First-principles data

- GeSi₂N₄ [Pm], +3.38% [001]/[010] shear strain: GFN1-xTB (tight binding) strain energy 2.640 meV atom⁻¹, shear component of the stress tensor 2.117 GPa
- ordered NiGe₀.₁₂₅Si₀.₈₇₅ [Pm], +2% equibiaxial strain in (100), other strain components zero: MACE-MPA-0 (machine-learned potential) strain energy 10.76 meV atom⁻¹, mean biaxial stress (tension positive) 6.645 GPa